{"formula": "CaCuAu4Ga2", "sg": "R-3m", "xc": "DFT-r2SCAN", "magnitude of e²qQ/h at the Cu site [MHz]": 3.85, "highest ν_NQR(Cu) [MHz]": 1.92, "Vzz(Ga) [×10²¹ V/m²]": 5.35, "Ga quadrupolar asymmetry parameter ηQ": 0.00, "magnitude of e²qQ/h at the Ga site [MHz]": 22.1, "highest ν_NQR(Ga) [MHz]": 11.1}
{"formula": "MnLaBa2Se5", "sg": "Cmc21", "xc": "r2SCAN+rVV10", "electron effective mass [m₀]": 4.20}